DFT results

Compound  Symmetry  Theory  Formation energy [eV/atom]  measured
Ba2Sc2O5  Ima2  r2SCAN meta-GGA  -3.41  -
PdMoHf$_2$  P4/mmm  r2SCAN meta-GGA  -0.45  -
orthorhombic GeS  Pnma  r²SCAN+D4  -0.28  formation enthalpy = -0.358 eV/atom (298 K)
AgRb$_5$I$_4$  I4/mmm  r²SCAN+rVV10  -1.31  -
La5Ru2  C2/c  r2SCAN meta-GGA  -0.29  -
HfS$_3$  P2$_1$/m  HSE06+D3  -1.41  -
(CH$_3$NH$_3$)$_2$CdI$_4$  Cmce  HSE06+D3  -0.40  -
beta′-MoO$_3$  -  r2SCAN meta-GGA  -2.07  MoO3 (phase not stated): formation enthalpy = -745.6 kJ/mol (298 K, nonstoichiometric compound)
BiErO$_3$  Pnma  HSE06 hybrid DFT  -2.40  -
Nb$_2$Sr$_3$O$_8$  R$\bar{3}$m  HSE06 hybrid DFT  -2.97  -
Al6C3N2  R-3m  HSE06 hybrid DFT  -0.56  -
InSe  Pnnm  r²SCAN+rVV10  -0.64  InSe (rhombohedral, R3m): formation enthalpy = -118 kJ/mol (298 K)
BiRhTe  Pca21  r²SCAN+rVV10  -0.43  -
LiAg3  I4/mmm  r2SCAN meta-GGA  -0.12  -
Al$_2$Pd$_3$La$_2$  Cmcm  r2SCAN meta-GGA  -0.88  -
Ca$_2$SiO$_4$  Fd$\bar{3}$m  HSE06 hybrid DFT  -2.92  Ca2SiO4 (β, P21/c): formation enthalpy = -551.5 kcal/mol (298 K)
MnAl2Si  P42/mnm  r2SCAN meta-GGA  -0.15  -
lacunar spinel Ti$_4$GaS$_8$  -  r2SCAN meta-GGA  -1.46  -
VHfO$_4$  C2/m  r2SCAN meta-GGA  -3.16  -
KCsTe  P4/nmm  HSE06+D3  -1.20  -
KAuS2  P4/mbm  r²SCAN+rVV10  -0.69  -
SnAu$_2$Mg$_7$  R$\bar{3}$m  r2SCAN meta-GGA  -0.25  -
Nd$_4$AsTe$_3$  C2/m  r²SCAN+rVV10  -1.77  -
PaYBa$_2$O$_6$  Fm$\bar{3}$m  r2SCAN meta-GGA  -3.62  -